First-principles data

Crystal	Symmetry	Case	Method	Remark	Result	measured
OSbSe	I4/mmm, tetragonal	-	MACE-MPA-0 (machine-learned potential)	-	lowest q = 0 optical phonon frequency ν_opt (minus sign if imaginary) -66.63 1/cm	-
Al4AsP2Sb	P3m1, trigonal	-	DFT-PBEsol	-	average volume per atom 23.1 Å^3/atom	-
Pt6SbZn	P4/mmm, tetragonal	-	DFT-r2SCAN	-	DOS within ~0.2 eV of EF 0.514 states/eV per atom	-
δ′-Ti2N	I41/amd	+2.25% biaxial strain in the (110) plane	DFT-PBEsol	-	DOS within ~0.2 eV of EF 0.410 states/eV per atom; strain energy 11.06 meV atom⁻¹; mean in-plane stress (negative in compression) 6.408 GPa	-
Ba2GaInO5	Cm, monoclinic	+0.5% isotropic strain within the (001) plane	DFT-r2SCAN	-	average volume per atom 16.2 Å^3/atom	-
MoCu2Al	P4/mmm	-	DFT-r2SCAN	-	average volume per atom 13.1 Å^3/atom	-
Mo2S2Te4W	P3m1, trigonal	under uniaxial strain of +2% in the [11-20] direction, other dimensions fixed	r2SCAN+D3(BJ)	-	mean nearest-neighbor separation 2.616 Å; shortest bond length from W to its first coordination sphere 2.460 Å; maximum first-shell bond length around tungsten 2.480 Å	-
TiGa2	Cmmm	-2.4% uniaxial strain along [010]	DFT-PBEsol	-	average volume per atom 15.0 Å^3/atom	-
manganese(II) sulfide (MnS)	I-4m2, tetragonal	-	r2SCAN+SOC	-	average electron effective mass 1.70 mₑ	-
CaNO2Sb	I4/mcm, tetragonal	-	DFT-r2SCAN	-	average electron effective mass 0.27 mₑ	-
Cr3Ge2V3	R32, rhombohedral	-0.8% isotropic strain within the (0001) plane	DFT-r2SCAN	-	average volume per atom 12.3 Å^3/atom	-
MoSi4Ti3	Pm, monoclinic	-4.5% isotropic strain within the (001) plane	SevenNet-l3i5 (machine-learned potential)	-	strain energy 42.94 meV atom⁻¹; mean in-plane stress (negative in compression) -10.47 GPa	-
Al4CaLa	F-43m, cubic	-	DFT (LDA)	-	formation energy from the elements -0.43 eV atom⁻¹	-
bismuth selenochloride (BiSeCl)	P2_1/m, monoclinic	-	DFT (LDA)	-	average volume per atom 28.2 Å^3/atom	-
PtSi4Zr4	C2/m, monoclinic	-	PET-OMat-S (machine-learned potential)	-	formation energy from the elements -1.00 eV atom⁻¹	-
Ba2TcO4	I4/mmm	on the lattice of Sr2TcO4	DFT-r2SCAN	-	mean nearest-neighbor separation 2.123 Å; average of the 9 shortest interatomic distances from the Ba site 2.700 Å	-
N2O8SrTi	C2/c, monoclinic	-3.6% isotropic strain within the (100) plane	DFT-PBEsol	-	calculated band gap 2.25 eV	-
Pb4Cd2O4BrCl3	P1	+1.5% biaxial strain in the (010) plane	r2SCAN+rVV10	-	average volume per atom 22.1 Å^3/atom	-
Ti3Ga7	C2/m	-	MACE-MPA-0 (machine-learned potential)	-	average volume per atom 15.7 Å^3/atom	-
Co2Ni5Rh4	P-1, triclinic	-	DFT-HSE06	doubtful	average volume per atom 12.7 Å^3/atom	-
In4NAs3	P3m1	+3% uniaxial strain along [0001]	DFT-r2SCAN	-	average volume per atom 25.4 Å^3/atom	-
Cs4Pb4I3Cl9	Pm	+3% biaxial strain in the (100) plane, other dimensions held	PET-OMat-S (machine-learned potential)	-	strain energy 5.410 meV atom⁻¹; mean in-plane stress (negative in compression) 0.653 GPa	-
Ag3C6CdKN6	P312, trigonal	+1.5% isotropic strain within the (0001) plane	DFT-r2SCAN	-	perpendicular strain ε⊥ along the (0001) normal -0.895 %	-
Ag3Al5IrPt	P4mm, tetragonal	-	MACE-MPA-0 (machine-learned potential)	-	bulk modulus B0 103 GPa	-
AgLa5S8	I-4, tetragonal	+0.8% isotropic strain within the (100) plane	DFT-r2SCAN	-	average volume per atom 24.0 Å^3/atom	-
BrCl2K3	P-3m1, trigonal	-	DFT-PBEsol	-	calculated band gap 4.53 eV	-
L12 Pd3Sn	Pm-3m	-	DFT-PBEsol	-	longitudinal acoustic velocity (polycrystalline average) 4.822 km s⁻¹; transverse elastic wave velocity in the polycrystal 2.415 km s⁻¹; elastic Debye temperature θD 322.1 K	-
O10Sr4Zr3	I4/mmm, tetragonal	+2% uniaxial strain parallel to [110]	PET-MAD-S 1.6 (machine-learned potential)	-	strain energy 3.562 meV atom⁻¹; longitudinal stress in uniaxial tension (+) or compression (−) 3.820 GPa	-
CH8N4O4Se	P-1, triclinic	-	rVV10	-	average volume per atom 9.3 Å^3/atom	-
titania (TiO2)	P3_121, trigonal	-	AM05+U	-	average electron effective mass 1.33 mₑ	TiO2 (anatase, I41/amd): electron mass = 1 m_e (single crystal)
ScNbRuIn	P4mm	-	LDA (VWN)	-	DOS within ~0.2 eV of EF 0.823 states/eV per atom; mean magnitude of the group velocity on the Fermi surface 2.266 10⁵ m/s	-
Fe5GeV4	P4/mmm, tetragonal	-	WC	-	DOS within ~0.2 eV of EF 1.140 states/eV per atom; spin polarization P close to the Fermi level 63.64 %; maximum atom-resolved spin moment 1.002 μ_B	-